Simulation summary

| Formula | Space group | System | Method | Remark | Ionization potential [eV] |
|---|---|---|---|---|---|
| LaH2Cl | - | neutral V_Cl in a sheet, supercell of 72 atoms | r2SCAN | doubtful | 4.46 |
| lanthanum sesquisulfide (La2S3) | C2/m, monoclinic | (010) slab, film thickness 18.9 Å | PBEsol | - | 4.95 |
| AuCoO2 | R-3m | (11-20) surface, 10.0 Å film | HISS | - | 4.96 |
| LaCu2InO4 | P-3m1 | (11-20) surface, 9.0 Å film | r²SCAN+rVV10 | - | 4.01 |
| AgAlO2 | Pna21 | (100) surface, 10.7 Å film | PBEsol | - | 5.44 |
| (001)-oriented AgBS2 surface | C2/c, monoclinic | film thickness 11.6 Å | HSE06 | - | 6.77 |
| (100)-oriented AuAsTe surface | C2/m, monoclinic | film thickness 5.7 Å | HSE06 | doubtful: this k-mesh is coarse for a metal | 5.21 |
| lithium uranium bromide Li2UBr6 | P-31c, trigonal | 2D form, 1L | rVV10 | not the ground state | 5.66 |
| Mg2CdHgSe4 | P3m1 | (11-20) surface, 8.6 Å film | HSEsol | - | 6.39 |
| americium(III) chloride (AmCl3) | P6_3/m, hexagonal | (0001) slab, film thickness 4.1 Å | HSE06 | - | 7.98 |
| YSI | - | sheet | r2SCAN | - | 6.97 |
| cadmium zinc oxide CdZn4O5 | I-4, tetragonal | (100) slab, film thickness 14.7 Å | WC | - | 5.80 |
| CaFAt | P4/nmm, tetragonal | 2D form, 3-layer stack | r²SCAN+D3(BJ) | - | 6.01 |
| (11-20)-oriented Ga2In2BAs5 surface | R3m, rhombohedral | film thickness 4.0 Å | r²SCAN+D3(BJ) | - | 5.50 |
| Mg2GeSiO6 | P21/c | (010) surface, 7.6 Å film | HSE06 | - | 7.40 |
| BiSbSeTe2 | Cm, monoclinic | 2D form, 1L | r²SCAN+rVV10 | doubtful | 5.76 |